Formula, Space group, Case, measured, Method, Remark, Surface formation energy [J m-2]
hexagonal SnNi₂Sb, No. 187, "(112̄0) face, t_film = 5.9 Å", -, HSE12s, doubtful: it includes the strain energy of another functional's geometry, 1.23
tetragonal AlZnPd₂Sr, No. 119, "(100) face, t_film = 8.3 Å", -, r2SCAN meta-GGA, -, 1.05
orthorhombic Al₄CoTi, No. 38, "(010) face, t_film = 5.9 Å", -, DFT (PBEsol), -, 1.77
trigonal ordered Cd₀.₂₅Zn₀.₇₅S₀.₅Te₀.₅, No. 156, "(112̄0) face, t_film = 4.1 Å", -, r2SCAN meta-GGA, -, 0.25
tetragonal Sn₃YLa₄, No. 140, "(101) face, t_film = 11.1 Å", -, MACE-MPA-0 (machine-learned potential), -, 0.77
BaPbHgO2Br2, Cm, "(010) surface, 4.1 Å film", -, MACE-MPA-0+D3(BJ) (machine-learned potential), -, 0.43
tetragonal ScSrP, No. 129, "(100) face, t_film = 10.4 Å", -, PET-OMAD-S (machine-learned potential), -, 0.74
monoclinic ordered Cd₀.₆Hg₀.₄S₀.₆Se₀.₄, No. 5, "(100) face, t_film = 9.4 Å", -, DFT-LDA, doubtful: it includes the strain energy of another functional's geometry, 0.73
orthorhombic Fr₂Se₃, No. 36, "(110) face, t_film = 6.5 Å", -, r2SCAN+D3(BJ), -, 0.22
monoclinic In₂Ag₄Au₃, No. 12, "(100) face, t_film = 8.8 Å", -, DFT-LDA, doubtful: it includes the strain energy of another functional's geometry, 1.40
trigonal In₂AuNi, No. 164, "(101̄0) face, t_film = 10.8 Å", -, HSE06 hybrid DFT, doubtful: it includes the strain energy of another functional's geometry, 0.82
orthorhombic Ag₂SiSe₃, No. 36, "(100) face, t_film = 6.0 Å", -, HSE06 hybrid DFT, -, 0.11
orthorhombic SnMgSr, No. 62, "(001) face, t_film = 13.1 Å", -, HSE06 hybrid DFT, doubtful: it includes the strain energy of another functional's geometry, 0.72
Hf2MnIn, P4/mmm, "(110) surface, 4.4 Å film", -, DFT (PBEsol), -, 1.72
hexagonal IrRu₃, No. 187, "(112̄0) face, t_film = 6.7 Å", -, r2SCAN meta-GGA, -, 3.58
Pd8SbP2, C2/m, "(100) surface, 3.5 Å film", -, HSE06 hybrid DFT, doubtful: it includes the strain energy of another functional's geometry, 1.28
In3Te, Pnma, "(001) surface, 9.7 Å film", -, OFR2, doubtful: it includes the strain energy of another functional's geometry, 0.30
monoclinic HfCu₂S₃, No. 12, "(110) face, t_film = 3.6 Å", -, DFT-LDA, doubtful: it includes the strain energy of another functional's geometry, 0.74
monoclinic Pd₇MgSb₂As₂, No. 12, "(100) face, t_film = 8.1 Å", -, PET-MAD-S 1.6 (machine-learned potential), -, 0.94
sphalerite-type CdSe, -, "(110) face, t_film = 10.8 Å", -, r2SCAN+rVV10, doubtful: it includes the strain energy of another functional's geometry, 0.47
monoclinic SnCd₂Cs₂Te₄, No. 12, "(010) face, t_film = 4.6 Å", -, DFT (PBEsol), -, 0.26
tetragonal IrLaGeN, No. 129, "(100) face, t_film = 10.1 Å", -, DFT (PBEsol), -, 1.43
tetragonal InP, No. 136, "(001) face, t_film = 14.6 Å", "InP (F-43m): surface energy 0.86 J/m² (single crystal, (110) face, indentation bend fracture)", vdW-DF3-opt2, doubtful: it includes the strain energy of another functional's geometry, 0.72
rhombohedral AgPd₂Sc₄, No. 166, "(0001) face, t_film = 22.2 Å", -, r2SCAN+rVV10, -, 1.24